Calculated properties

| crystal | space group | theory | per-atom electron population of the occupied Ag(4d) states | DOS-weighted average of E − E_VBM over occupied Ag 4d states [eV] | per-atom electron population of the occupied La(5d) states | per-atom electron population of the occupied La(4f) states | DOS-weighted average of E − E_VBM over occupied La 4f states [eV] | per-atom electron population of the occupied Se(4p) states |
|---|---|---|---|---|---|---|---|---|
| CaLaAgSe2S | Cmcm, #63 | r2SCAN+rVV10 | 9.8 | -4.00 | 1.9 | 0.2 | -1.31 | 4.9 |